{"compound": "Ba1 Cu1 Sc1 Te3", "space_group": "Cmcm", "method": "r2SCAN+rVV10", "volume [Å³ per atom]": 29.0}